Simulation summary

When LiRaCl3 [#167] is calculated with HSE, the calculated band gap is 6.2 eV.